Calculated properties

When In5AlN6 in P31m is calculated with r2SCAN, the a is 6.008 Å, the cell parameter along the c axis is 5.596 Å, the density is 6.503 g/cc and the mean nearest-neighbour (NN) spacing is 2.044 Å. When PbGePBr in Pmn2_1 (ε_biax = -1% in the (010) plane) is calculated with rev-vdW-DF2, the average volume per atom is 25.3 Å³ per atom. When SrLaFeTiO6 in F-43m (-1.5% strain applied along the [111] axis) is calculated with CHGNet 0.3.0 (machine-learned potential), the ΔE vs. the undeformed cell is 0.186 meV/atom and the uniaxial tensile stress (negative in compression) is -3.115 GPa. We ran r2SCAN on MnFeCo2 in Cmm2 and found that its magnetic moment is 2.33 Bohr magnetons per atom. When CdZn4S5 in R3m is calculated with PBEsol, the average volume per atom is 20.3 Å³ per atom. In experiments on CoFe (Pm-3m), the saturation moment per atom is 2.5 μB (0 K). We ran PBE on CoFe in Pm-3m and found that its magnetic moment is 2.28 Bohr magnetons per atom. We ran PBE on CoAgCuPd in P3m1 (ε_biax = +0.8% in the (0001) plane) and found that its DOS near EF (about ±0.4 eV) is 0.786 states/eV per atom, its spin polarization P close to the Fermi level is -59.31 % and its maximum local spin moment is 1.836 Bohr magnetons. When In2PAs in P-4m2 (+4.5% shear deformation between [001] and [100]) is calculated with PBEsol, the ΔE vs. the undeformed cell is 6.383 meV/atom and the σ_shear is 1.706 GPa. We ran PBE on HfZr2O6 in I4/mmm (P = 3 GPa) and found that its electron effective mass m* is 0.80 m_e. When cubic rhenium trioxide in Pm-3m (ε_biax = +1.5% in the (110) plane) is calculated with WC (remark: without LO-TO splitting), the highest phonon wavenumber at q = 0 (without LO–TO splitting) is 733 cm⁻¹. We ran PBE on GeSi4C5 in R3m (on the lattice of SnSi4C5) and found that its mean nearest-neighbour (NN) spacing is 1.950 Å and its average of the 4 shortest interatomic distances from the Ge site is 2.003 Å. We ran HSE06@PBE on Li4NCl in R-3m (-1% biaxial strain in the (0001) plane) and found that its calculated Eg^dir is 3.137 eV.